With HSE06 ΔSCF on r2SCAN geometries, we obtain for a Ga atom (with a share of the trapped electrons; neighbours O at 1.86, 1.90 and 1.99 Å; nearest metal In at 2.55 Å; 1.61 Å from the defect) at an O vacancy (charge 0; the missing O was bonded to 1 In and 2 Ga; nearest metals Ga at 1.6 Å, In at 2.2 Å, Ga at 3.1 Å, Ga at 3.7 Å and In at 3.8 Å) in amorphous In-Ga oxide (In:Ga = 1:1) (remark: not checked against measurements; a learned potential made the glass) a ΔEB(Ga 2p) with respect to the pristine-film Ga average of -0.39 eV.
With scalar-relativistic LDA, we obtain for a pair of neutral Ti and Br atoms in vacuum (lowest electronic state found, relative to the separated-atom limit) (remark: not checked against measurements) an interaction energy at a separation of 1.2 Å of 48.36 eV, an interaction energy at a separation of 1.3 Å of 30.58 eV, an interaction energy at a separation of 1.4 Å of 18.42 eV, an interaction energy at a separation of 1.5 Å of 10.24 eV, an interaction energy at a separation of 1.6 Å of 4.731 eV and an interaction energy at a separation of 1.8 Å of -1.364 eV.
Calculations on a slab model of the orthorhombic Pca21 HfO₂ (101) surface (free-standing, 8 cation layers) (polar axis along c, 1 × (O → 2 Cl) per face per 36 Å² cell, face polarity as cut) with one-shot HSE06 on r2SCAN+rVV10 orbitals and geometries (remark: not checked against measurements; the film left that phase as it relaxed, and what it became depends on the search; the k-mesh can miss a band edge) yield an ionization potential of the positively poled surface of 9.02 eV, a VBM depth below the vacuum level of the negative polar face of 9.02 eV, an electron affinity (EA) on the face with positive polarisation charge of 3.48 eV, an EA of the negatively polarized surface of 3.48 eV and a calculated VBM–CBM gap (counting any surface states) of 5.5 eV.
Calculations on an O atom (bonded to 2 In and 2 Zn at 2.09 to 2.16 Å) in amorphous In-Ga-Zn oxide (In:Ga:Zn = 4:2:3) (defect-free, quenched sample 3) with r2SCAN with semicore states (remark: such values missed their lab check; a learned potential made the glass; the sign means little, as η is near 1) yield a ¹⁷O quadrupolar coupling constant C_Q of 1.85 MHz.
With HSE06//r2SCAN+rVV10, we obtain for Si(111), with one H on each top Si atom, after replacing 0.9 H per nm² by Br (1.15 nm² cell) (remark: r2SCAN+rVV10 missed its lab check on level shifts) a vacuum potential energy step change from the unmodified surface, relative to the deep-slab potential of 0.21 eV.
Calculations on MoO₂I₂(a) → MoO₂I(a) + I(a) on the Mo(110) surface with a preadsorbed oxygen density of 10.7 atoms/nm² (periodic surface cell of 1.12 square nanometres) with RPBE//rev-vdW-DF2 (remark: this method puts whole depositions too far uphill; the layer rearranges into a higher form than its reference, and a lower one may exist; it may split as it lands; the layer has a lower arrangement that the search missed) yield a ΔE of reaction with adsorbates at infinite separation of -0.52 eV.
With RPBE//rev-vdW-DF2, we obtain for the reaction Ti(N(CH3)2)Cl2* → TiCl2* + N(CH3)2* on Si/Ti-terminated C54-TiSi2(131) (axes a < b < c) a forward activation barrier from the adsorbed reactant of 1.25 eV.
Calculations on Sb on Zn's site in wurtzite ZnO (space group P63mc) (in the growth that favours it most, with chemical potentials relative to the elements of 0 eV for Sb and -0.92 eV for Zn) with r2SCAN with HSE06 band edges + a hydrogenic model with r2SCAN's band mass (remark: not checked against measurements) yield an energy of formation for net charge 0 with the electron chemical potential at the VBM of 1.87 eV.
Calculations on an O atom (bonded to 3 In and 1 Ga; 3.80 Å from the defect) at interstitial H (charge -1; as a hydroxyl; nearest metals Zn at 2.4 Å, Zn at 2.5 Å, In at 2.6 Å, Zn at 3.0 Å and Ga at 3.4 Å) in InGaZnO₄ in the amorphous state with HSE06 on r2SCAN geometries (remark: such values missed their lab check; a learned potential made the glass; metals trap two of the electrons, and in HSE06 such forms are almost never as stable as charge +1) yield a ¹⁷O quadrupolar coupling constant C_Q of 3.83 MHz.
Calculations on HfSi (210) (space group No. 62) (outer planes as cut: Si2/Si2/Hf2/Hf2 at depths of 0.0/1.7/1.9/2.4 Å, axes: 6.9 × 3.8 × 5.2 Å) with RPBE//rev-vdW-DF2 (remark: not checked against measurements) yield an E_vac − EF of 4.9 eV.
Calculations on a regular Si-Si bond near the interface of nitrided SiO2 on Si(001) (1.2 Å into the Si from interface 1, total charge 0, reaction: Si-Si + H2 → Si-H + H-Si) with r2SCAN + transition-state theory with a kT/h prefactor (remark: one path at one site in one model; not checked against measurements) yield a log10(kf/s⁻¹) with zero-point energy correction at 125 °C of -14.3, a log10(kf/s⁻¹) with zero-point energy correction at 400 °C of -3.0, a zero-point-corrected log10 of the reverse reaction rate in s⁻¹ at 125 °C of -0.6 and a zero-point-corrected log10 of the reverse reaction rate in s⁻¹ at 400 °C of 5.1.
Calculations on the reaction Si3H8(g) + H* → SiH3* + Si2H6(g) (exchange with a surface group; the molecule's Si atom gives one of its own H atoms to the leaving group, and takes the surface's) at a surface Ge atom on H-passivated Ge(001)-(2×1) (2.56 nm² simulation cell) with transition-state theory on ωB97M-V//r2SCAN+rVV10 (remark: not checked against measurements; a higher saddle may lie on the way) yield a log₁₀ of the rate of crossing the barrier from the gas, per free site, in s⁻¹, at p = 1 Torr and T = 300 °C of -11.0, a log₁₀ of the rate of crossing the barrier from the gas, per free site, in s⁻¹, at p = 1 Torr and T = 400 °C of -9.2, a log₁₀ of the rate of crossing the barrier from the gas, per free site, in s⁻¹, at p = 1 Torr and T = 500 °C of -7.8, a log10 of the rate constant in s⁻¹ from the adsorbed state at 300 °C of -4.0, a log10 of the rate constant in s⁻¹ from the adsorbed state at 400 °C of -1.5 and a log10 of the rate constant in s⁻¹ from the adsorbed state at 500 °C of 0.3.
With scalar-relativistic r2SCAN, we obtain for a pair of neutral N and As atoms in vacuum (lowest-energy state found, ratio of the interatomic potential to the unscreened nuclear repulsion) (remark: not checked against measurements) a screening function Φ(R = 0.4 Å) of 0.111, a screening function Φ(R = 0.45 Å) of 0.0886, a screening function Φ(R = 0.5 Å) of 0.0717, a screening function Φ(R = 0.6 Å) of 0.0485, a screening function Φ(R = 0.7 Å) of 0.0341 and a screening function Φ(R = 0.8 Å) of 0.0239.
With r2SCAN on HSE06 geometries, we obtain for Cᵢ in cubic GaAs (0 charge state, spin-1, near-Cs symmetry) a total spin population on the As atoms of 0.95 electrons, a total spin population on the C atoms of 0.79 electrons and a total spin population on the Ga atoms of 0.25 electrons.
Calculations on the reaction In (adatom) + Al (top layer) → In (top layer) + Al (adatom) (an adatom's exchange into the top layer) on clean AlN(112̄0) surface (1.07 nm² simulation cell) with r2SCAN+rVV10 (remark: not checked against measurements) yield a reaction energy ΔE of 3.27 eV and a ΔE_rxn, product at the best site found of 2.83 eV.
Calculations on the reaction [C2H3O2]* + Hf(NO3)4 → NO3* + [C2H3O2]Hf(NO3)3 at a full inhibitor layer of acetic acid (bound by AcOH + OH* → C2H3O2* + H2O; 3.4 per nm²) on amorphous SiO2 with 4.1 OH per nm² (1.45 nm² cell, gas at 10 Pa) with transition-state theory on HSE06-D3(BJ)//r2SCAN+rVV10 (remark: not checked against measurements; an unconfirmed saddle; one patch of a glass that a learned potential made; the slab has a lower form; with estimated vibrations) yield a log10 of the first-order rate constant for reaction of the adsorbed species, in s⁻¹, at 250 °C of -6.5.